compound  space group  system  functional  remark  result
m-HfO2  -  C at the O position, O site in a shell of 3 Hf, mean radius 2.08 Å, charge states +1 and 0 with net moments of 1 μB and 0 μB respectively, the 0 state being metastable  HSE  it has rearranged away from the named sites; one charge is never the lowest (negative U); such values missed their lab check  relaxation energy (charge +1, from the geometry of charge 0) 1.46 eV; Huang Rhys factor (charge +1, from the geometry of charge 0) 65; effective phonon energy (charge +1, along the +1/0 configuration coordinate) 19 meV; relaxation energy (charge 0, from the geometry of charge +1) 1.36 eV; Huang Rhys factor (charge 0, from the geometry of charge +1) 43; effective phonon energy (charge 0, along the +1/0 configuration coordinate) 27 meV
α-quartz SiO2  -  Si interstitial, total magnetic moment 0 μB for q = +4 and 1 μB for q = +3, metastable configuration at q = +3  r²SCAN  one charge is never the lowest (negative U); an unsure charge correction; from an extrapolated curve; such values missed their lab check  relaxation energy (charge +3, from the geometry of charge +4) 3.01 eV
4H-SiC  -  Cl at the C position, at the h site of C, total magnetic moment 0 μ_B for q = +1 and 1 μ_B for q = 0  r²SCAN  the spin is unsure; a lower electronic state was found; such values missed their lab check  relaxation energy (charge +1, from the geometry of charge 0) 0.66 eV; Huang Rhys factor (charge +1, from the geometry of charge 0) 12; effective phonon energy (charge +1, along the +1/0 configuration coordinate) 51 meV; effective phonon energy (charge 0, along the +1/0 configuration coordinate) 47 meV
InGaZnO4  P2/m  P at the O position, ordered cation arrangement, O site bonded to 3 In and 1 Zn at 2.12 Å on average, net magnetization 1 μB (q = +4), 0 μB (q = +3)  DD-r2SCAN  it has rearranged away from the named sites; one charge is never the lowest (negative U); an unsure charge correction; such values missed their lab check  relaxation energy (charge +4, from the geometry of charge +3) 1.36 eV; relaxation energy (charge +3, from the geometry of charge +4) 1.08 eV